AlN (P6_3mc, no. 186), ordered alloy with Si substituting for 1 of 8 N atoms, wurtzite structure, neutral Al8N7Si cell of symmetry P3m1, in tension along [0001], other stresses relaxed
functional: r2SCAN meta-GGA
remark: run without spin, though a magnetic state lies lower at the highest stress
lateral strain normal to both the tensile axis and [2-1-10] at 1% elongation: -0.2 %
lateral strain normal to both the tensile axis and [2-1-10] at 2.5% elongation: -0.5 %
lateral strain normal to both the tensile axis and [2-1-10] at 5% elongation: -0.9 %
lateral strain normal to both the tensile axis and [2-1-10] at 7.5% elongation: -1.3 %
lateral strain normal to both the tensile axis and [2-1-10] at 8.8% elongation: -1.4 %
lateral strain normal to both the tensile axis and [2-1-10] at 10% elongation: -1.5 %

Si (Fd-3m, no. 227), ordered alloy with B substituting for 1 of 16 Si atoms, neutral Si15B cell of symmetry F-43m, in tension along [111], other stresses relaxed
functional: r2SCAN meta-GGA
lateral strain normal to both the tensile axis and [1-10] at 15% elongation: -2.0 %
lateral strain normal to both the tensile axis and [1-10] at 16.2% elongation: -2.0 %
lateral strain normal to both the tensile axis and [1-10] at 17.5% elongation: -2.1 %
lateral strain normal to both the tensile axis and [1-10] at 18.8% elongation: -2.1 %
lateral strain normal to both the tensile axis and [1-10] at 20% elongation: -2.1 %

cubic InP (F-43m, no. 216), under a constant hydrostatic tension of 2 GPa, in tension along [100], other stresses relaxed, stress and strain counted from the hydrostatic state
functional: r2SCAN meta-GGA
lateral strain normal to both the tensile axis and [010] at 15% elongation: -3.8 %
lateral strain normal to both the tensile axis and [010] at 17.5% elongation: -4.1 %
lateral strain normal to both the tensile axis and [010] at 20% elongation: -4.5 %
lateral strain normal to both the tensile axis and [010] at 22.5% elongation: -4.7 %
lateral strain normal to both the tensile axis and [010] at 25% elongation: -4.9 %
lateral strain normal to both the tensile axis and [010] at 27.5% elongation: -5.1 %

Ge (Fd-3m, no. 227), ordered alloy with Sn substituting for 1 of 2 Ge atoms, neutral GeSn cell of symmetry F-43m, in tension along [111], other stresses relaxed
functional: r2SCAN meta-GGA
transverse strain ε_[1-10] under an applied tensile strain of 1%: -0.2 %
transverse strain ε_[1-10] under an applied tensile strain of 2.5%: -0.4 %
transverse strain ε_[1-10] under an applied tensile strain of 5%: -0.7 %
transverse strain ε_[1-10] under an applied tensile strain of 7.5%: -1.0 %
transverse strain ε_[1-10] under an applied tensile strain of 10%: -1.3 %
transverse strain ε_[1-10] under an applied tensile strain of 12.5%: -1.5 %

cubic Al (Fm-3m, no. 225), in compression along [110], other stresses relaxed
functional: r2SCAN meta-GGA
remark: past the peak, where the crystal may have given way; past the first instability in r2SCAN
ε_trans (⊥ load, ⊥ [001]) at ε_axial = −25.5%: 36.5 %

cubic Ta (Im-3m, no. 229), in compression along [111], other stresses relaxed
functional: r2SCAN meta-GGA
remark: past the first instability in r2SCAN
ε_trans (⊥ load, ⊥ [1-10]) at ε_axial = −10%: 4.1 %
ε_trans (⊥ load, ⊥ [1-10]) at ε_axial = −12%: 5.0 %
ε_trans (⊥ load, ⊥ [1-10]) at ε_axial = −14%: 5.7 %
ε_trans (⊥ load, ⊥ [1-10]) at ε_axial = −16%: 6.3 %
ε_trans (⊥ load, ⊥ [1-10]) at ε_axial = −18%: 7.1 %
ε_trans (⊥ load, ⊥ [1-10]) at ε_axial = −20%: 7.6 %

hexagonal GaN (P6_3mc, no. 186), wurtzite structure, in compression along [0001], other stresses relaxed
functional: r2SCAN meta-GGA
ε_trans (⊥ load, ⊥ [2-1-10]) at ε_axial = −12%: 3.4 %
ε_trans (⊥ load, ⊥ [2-1-10]) at ε_axial = −12.8%: 3.8 %
ε_trans (⊥ load, ⊥ [2-1-10]) at ε_axial = −14%: 4.3 %
ε_trans (⊥ load, ⊥ [2-1-10]) at ε_axial = −16%: 5.4 %

hexagonal TaN (P-6m2, no. 187), WC-type structure, in compression along [0001], other stresses relaxed
functional: r2SCAN meta-GGA
remark: past the first instability in r2SCAN
ε_trans (⊥ load, ⊥ [2-1-10]) at ε_axial = −22%: 6.2 %
ε_trans (⊥ load, ⊥ [2-1-10]) at ε_axial = −24%: 7.3 %
ε_trans (⊥ load, ⊥ [2-1-10]) at ε_axial = −25%: 8.6 %
ε_trans (⊥ load, ⊥ [2-1-10]) at ε_axial = −25.5%: 9.5 %
ε_trans (⊥ load, ⊥ [2-1-10]) at ε_axial = −26%: 11.0 %

GaAs (F-43m, no. 216), ordered alloy with P substituting for 1 of 8 As atoms, neutral Ga8As7P cell of symmetry F-43m, in tension along [111], other stresses relaxed
functional: r2SCAN meta-GGA
lateral strain normal to both the tensile axis and [1-10] at 1% elongation: -0.2 %
lateral strain normal to both the tensile axis and [1-10] at 2.5% elongation: -0.4 %
lateral strain normal to both the tensile axis and [1-10] at 5% elongation: -0.7 %
lateral strain normal to both the tensile axis and [1-10] at 7.5% elongation: -1.0 %
lateral strain normal to both the tensile axis and [1-10] at 10% elongation: -1.2 %
lateral strain normal to both the tensile axis and [1-10] at 12.5% elongation: -1.3 %

cubic TiN (Fm-3m, no. 225), in tension along [111], other stresses relaxed
functional: r2SCAN meta-GGA
remark: past the first instability in r2SCAN
lateral strain normal to both the tensile axis and [1-10] at 47.5% elongation: -4.5 %

cubic Mo (Im-3m, no. 229), under a constant hydrostatic tension of 2 GPa, in tension along [111], other stresses relaxed, stress and strain counted from the hydrostatic state
functional: r2SCAN meta-GGA
lateral strain normal to both the tensile axis and [1-10] at 15% elongation: -4.3 %
lateral strain normal to both the tensile axis and [1-10] at 17.5% elongation: -4.8 %
lateral strain normal to both the tensile axis and [1-10] at 20% elongation: -5.4 %

cubic W (Im-3m, no. 229), in compression along [111], other stresses relaxed
functional: r2SCAN meta-GGA
transverse strain along [1-10] at 0.8% compressive strain: 0.2 %
transverse strain along [1-10] at 2% compressive strain: 0.6 %
transverse strain along [1-10] at 4% compressive strain: 1.2 %
transverse strain along [1-10] at 6% compressive strain: 1.8 %
transverse strain along [1-10] at 8% compressive strain: 2.3 %
transverse strain along [1-10] at 10% compressive strain: 2.9 %

Cu (Fm-3m), in compression along [110], other stresses relaxed
functional: r2SCAN meta-GGA
ε_trans (⊥ load, ⊥ [001]) at ε_axial = −0.8%: -0.1 %
ε_trans (⊥ load, ⊥ [001]) at ε_axial = −2%: -0.3 %
ε_trans (⊥ load, ⊥ [001]) at ε_axial = −4%: -0.4 %
ε_trans (⊥ load, ⊥ [001]) at ε_axial = −6%: -0.6 %